Calculated properties

r2SCAN+D3(BJ) gives a Sb_Se center (site 3 of 3) in S5 Se3 Ta1 W3 (space group P1, triclinic) (1 out of 6) an electronic DOS in a window of about ±0.4 eV centered on the Fermi energy of 0.385 states/eV per atom.
BEEF-vdW gives Au3 Cu1 Mg4 (space group R-3m, rhombohedral) an electronic DOS in a window of about ±0.2 eV centered on the Fermi energy of 0.285 states/eV per atom.
WC gives Ga1 La1 Se1 Te1 (space group Pm, monoclinic) a volume per atom of 26.2 Å³/atom.
r2SCAN meta-GGA gives a Si_Al center (site 4 of 6) in Al6 As1 P3 Sb2 (space group P3m1, trigonal) (1 out of 18) (remark: doubtful) a substitution energy E_sub of 1.60 eV.
DFT (PBEsol) predicts that a Zn_Ni center in Al1 Ni1 Pd1 Rh1 (space group F-43m, cubic) (1 out of 8) (remark: doubtful) has a total magnetic moment per cell of 5.163 μB.
DFT (PBEsol) gives a Cs_Ba center (14-fold site) in Ba5 P4 (space group Cmce, orthorhombic) (1 out of 20) a calculated max. energy gap near E_F of 0.835 eV and a calculated electronic gap between occupied and empty levels of 0.000 eV.
PET-OMat-S (machine-learned potential) gives NiCuZnAl (space group F-43m) a K_0 of 135 GPa.
SOGGA gives a Mg_In center (site 2 of 4) in Al1 As1 In4 Sb4 (space group P1, triclinic) (1 out of 12) (remark: doubtful) a substitution energy E_sub of 0.09 eV.